Calculated properties

Crystal; Space group; Method; Result
Ni-Cu compound Ni₃Cu; P4/mmm; LDA; net spin moment 0.4 μB per atom
La₃As₂Se; Immm; PBEsol; volume per atom 28 Å^3/atom